Simulation summary

| Crystal | Symmetry | System | Functional | Result |
|---|---|---|---|---|
| Ni23Ca6 | Fm-3m | - | DFT-r2SCAN | volume per atom 14 Å³/atom |
| Nb2ScRb3O8 | P-3m1 | - | DFT-HSE06 | calculated band gap 5.6 eV |
| silver chromium diselenide (AgCrSe2) | R3m | transition: Curie | r²SCAN fit to orders, mean field | mean-field Curie temperature from energy mapping 314 K |
| VNiRb2Cl6 | Fm-3m | - | DFT-PBE | maximum local moment m_max 2.07 μ_B; saturation magnetisation μ_0M_s 0.00 T; magnitude of the spin polarization at the Fermi level 0.0 %; energy by which FM order is favored over the best competing order -1.5 meV per magnetic atom |